Simulation summary

N<sub>2</sub>O over hydroxylated h-La<sub>2</sub>O<sub>3</sub>(0001) (hexagonal, 10.0 OH per nm²), adsorbed as the whole molecule, 0.83 per square nanometre by r2SCAN+rVV10 (remark: one of several forms of this termination; the surface is metastable, as it has a lower form) => shortest bond from adsorbate N to surface La 3.18 Å, largest change in N-N bond length on adsorption -0.001 Å, largest change in N-O bond length on adsorption 0.000 Å